First-principles data

At the r²SCAN level, Nb7Re3Ru2Ge6 (P1) shows a calculated band-gap energy of 0.0 eV.
According to r²SCAN, TlMgCl3 (Pnma) has a crystallographic density D_x of 4.45 g/cc, an E_hull (compound itself excluded from the hull) of -16 meV atom⁻¹ and an E_coh per atom of 3.33 eV/atom.
At the r2SCAN+rVV10 level, LiCuO2 (R-3m) shows a magnetic moment per atom of 0.0 μB per atom.
According to GGA-PBE, Li4Ba (I4/mmm) has a crystallographic density D_x of 1.79 g/cc, an E_hull (compound itself excluded from the hull) of 44 meV atom⁻¹, an E_coh per atom of 1.62 eV/atom and a D(E_F) of 0.59 per eV per atom.
At the GGA-PBE level, SrY2Te4 (R-3m) shows a volume per atom of 37 Å³/atom.
At the GGA-PBE level, Fe2SiO4F2 (C2) shows a formation energy from the elements of -1.9 eV/atom.
At the rev-vdW-DF2 level, Cd5Te3Se2 (R3m) shows a volume per atom of 33 Å³/atom.
According to GGA-PBE, Ba2PbO (I4/mcm) has a magnetic moment per atom of 0.0 μB per atom.